At the r2SCAN meta-GGA level, TlIn5S6 (thallium indium sulfide) (P21/m, no. 11) shows a bulk modulus B of 37 GPa.

At the r2SCAN+rVV10 level, the YCl3 bilayer (remark: this method failed a lab check: normal stiffness) shows an interfacial normal stiffness of 33.4 GPa/nm.

According to r2SCAN+rVV10 with HSE06 band edges, InGaP2(100) [zincblende (110)] on BaSiN2(010) has a VBM of the film relative to the substrate of -0.764 eV and a CBM of the film relative to the substrate of -3.12 eV.

At the r2SCAN+rVV10 level, the Cr(110)/GaS monolayer junction shows a work per unit area to rigidly separate the interface of 1.53 J/m2, an interfacial spacing of 2.12 Å, a contact work function of 5.07 eV and a vacuum level change (sheet-covered minus bare surface) of -0.649 eV.

At the r2SCAN+rVV10 level, a film of KPrS2(10-14) on Si(110), fit 2 shows a work of separation per unit area of 0.791 J/m2, a shortest interfacial contact distance of 2.25 Å and an interface dipole barrier of -1.91 eV.

According to r2SCAN+rVV10 with HSE06 band edges, MgGeAs2(110) on RbSmO2(10-11), fit 3 (remark: 4f levels left out) has a VBM of the film relative to the substrate of 1.91 eV and a CBM of the film relative to the substrate of -1.46 eV.

At the r2SCAN+rVV10 with HSE06 band edges level, NaLuS2(10-11) on NaHF2(11-20), fit 3 shows a VBM of the film relative to the substrate of 4.97 eV and a CBM of the film relative to the substrate of -1.20 eV.

According to r2SCAN+rVV10, a film of Pt(111) on Si(111) has a shortest interfacial contact distance of 2.30 Å and an interface dipole barrier of 0.857 eV.